PBEsol predicts that Mn5ZnGa2 (100) (No. 139) (film thickness 9.4 Å) (remark: doubtful) has a D(E) averaged from about 0.2 eV below to about 0.2 eV above EF of 0.833 states/eV per atom, a spin polarization near the Fermi level of -21.62 % and a maximum spin magnetic moment on a single atom of 3.032 μB.
HSE06 predicts that the (001) surface of YPt4Ge (Pmma) (20.5 Å film) has a D(E) averaged from about 0.2 eV below to about 0.2 eV above EF of 0.259 states/eV per atom.